Simulation summary

Within PBEsol+SOC, inverse Heusler Fe2CoSi [F-43m] (-0.75% equibiaxial strain in (001)) is found to have a density of states within about 0.2 eV of the Fermi energy of 0.436 states/eV per atom, a largest atomic spin magnetic moment of 2.591 μ_B and a largest absolute orbital contribution to an atom's magnetic moment of 0.047 μ_B.
TaCuGe [P63/mmc] was studied in AM05, where its density of states within about 0.2 eV of the Fermi energy equals 0.696 states/eV per atom.
Within DFT-PBEsol, TiHf2Ga [P4/mmm] (constrained to the TiNb2Ga lattice) is found to have a density of states within about 0.2 eV of the Fermi energy of 1.031 states/eV per atom, a free-carrier plasma energy averaged over all directions of 3.904 eV, a Drude ħω_p (ab-plane component) of 4.014 eV, an intraband plasma energy for polarisation parallel to the c axis of 3.675 eV, a direction-averaged ρλ of 10.23 10⁻¹⁶ Ω m² and a product of resistivity and electron mean free path in the ab plane of 9.442 10⁻¹⁶ Ω m².
Within vdW-DF-cx, LaCuAl6 [P4/mmm] is found to have a density of states within about 0.2 eV of the Fermi energy of 0.266 states/eV per atom.
Within DFT (r2SCAN), ordered Zr1.5Ti0.5BiAs [P3m1] is found to have a density of states within about 0.2 eV of the Fermi energy of 0.317 states/eV per atom.
Pt3Si [Pm-3m] was studied in PBEsol+SOC, where its density of states within about 0.2 eV of the Fermi energy equals 0.393 states/eV per atom and its avg. Fermi velocity vF equals 2.510 10⁵ m/s.
Within hybrid DFT (HSE06), Pd2CuGa [P4/mmm] is found to have a density of states within about 0.2 eV of the Fermi energy of 0.145 states/eV per atom, a Hill-averaged shear modulus GH of 62.76 GPa, a Hill-averaged Young's modulus of 166.2 GPa, a C11 of 230.7 GPa, a C12 of 110.9 GPa and a C13 of 135.7 GPa.
LaIrGe [I41md] was studied in SCAN+rVV10, where its density of states within about 0.2 eV of the Fermi energy equals 0.400 states/eV per atom.
Ti2Rh [I4/mmm] was studied in SCAN, where its density of states within about 0.2 eV of the Fermi energy equals 0.420 states/eV per atom and its avg. Fermi velocity vF equals 4.362 10⁵ m/s.
Within DFT (LDA), MgZr2Si [P4/mmm] is found to have a density of states within about 0.2 eV of the Fermi energy of 0.822 states/eV per atom and an avg. Fermi velocity vF of 3.803 10⁵ m/s.
Within PBEsol+D3(BJ), AgCu2I4 [P-42m] (-1.2% equibiaxial strain in (001)) (remark: doubtful: the average over energy may be far from the value at the Fermi level itself, and can even change the other way) is found to have a density of states within about 0.2 eV of the Fermi energy of 0.806 states/eV per atom.
Cs2NaZnF6 [Fm-3m] (under 8 GPa) was studied in AM05 (remark: doubtful: the average over energy may be far from the value at the Fermi level itself, and can even change the other way), where its density of states within about 0.2 eV of the Fermi energy equals 0.955 states/eV per atom.
LaCu2Zn2 [I4/mmm] (+1% equibiaxial strain in (110)) was studied in BEEF-vdW, where its density of states within about 0.2 eV of the Fermi energy equals 0.678 states/eV per atom, its strain energy equals 0.724 meV atom⁻¹ and its direction-averaged in-plane stress σip (positive for tension) equals 0.556 GPa.
Within hybrid DFT (HSE06), Ag (metallic silver) (+3% biaxial (111) strain at constant perpendicular cell length) is found to have a density of states within about 0.2 eV of the Fermi energy of 0.242 states/eV per atom and an avg. Fermi velocity vF of 16.00 10⁵ m/s.
WH (tungsten monohydride) [P63/mmc] was studied in HISS+SOC, where its density of states within about 0.2 eV of the Fermi energy equals 0.212 states/eV per atom and its avg. Fermi velocity vF equals 4.633 10⁵ m/s.
HfNi2B2 [I4/mmm] was studied in DFT (LDA), where its density of states within about 0.2 eV of the Fermi energy equals 0.541 states/eV per atom.